First-principles data

tetragonal Ba-Ag-Zn-Sn compound Ba2Ag4Zn3Sn in P-4m2, No. 115 by r2SCAN => density of states at the Fermi level 0.44 per eV per atom
tetragonal ordered Mg0.5Zn0.5Ir2Ga in P4/mmm, No. 123 by r2SCAN => density of states at the Fermi level 0.22 per eV per atom
orthorhombic Sc5Si2Te2 in Cmce, No. 64 by r2SCAN => density of states at the Fermi level 0.61 per eV per atom
trigonal rubidium silver tin chloride (Rb3Ag2SnCl9) in P-3m1, No. 164 by r²SCAN+rVV10 => density of states at the Fermi level 0.057 per eV per atom
Sc4P3S in Cmmm by r2SCAN => density of states at the Fermi level 0.22 per eV per atom
Ti3GaC2 MAX phase by r2SCAN => density of states at the Fermi level 0.28 per eV per atom
orthorhombic Nd3B2N4 in Immm, No. 71 by r2SCAN => density of states at the Fermi level 0.11 per eV per atom
tetragonal Hf-Ni-Ag compound Hf2NiAg3 in P4mm, No. 99 by r2SCAN => density of states at the Fermi level 0.24 per eV per atom
monoclinic barium nickel iridium oxide (Ba2NiIr3O12) in C2/m, No. 12 by r²SCAN+U => density of states at the Fermi level 0.46 per eV per atom
orthorhombic lanthanum titanium oxide (La3Ti2O7) in Fmmm, No. 69 by r²SCAN+U => density of states at the Fermi level 0.19 per eV per atom
tetragonal gadolinium magnesium germanide (Gd2MgGe2) in P4/mbm, No. 127 by r2SCAN => density of states at the Fermi level 0.21 per eV per atom
Zr3AlO in Cmcm by r2SCAN => density of states at the Fermi level 0.48 per eV per atom
hexagonal Hf-Co-Zn compound Hf3Co2Zn3 in P-62m, No. 189 by r2SCAN => density of states at the Fermi level 0.62 per eV per atom
monoclinic sodium manganese neptunium selenide (Na3Mn2NpSe6) in C2/m, No. 12 by r2SCAN => density of states at the Fermi level 0.21 per eV per atom
C15 ScIr2 in Fd-3m by r2SCAN => density of states at the Fermi level 0.61 per eV per atom
tetragonal Fe-Nb-In compound Fe2NbIn in P4/mmm, No. 123 by r2SCAN => density of states at the Fermi level 0.55 per eV per atom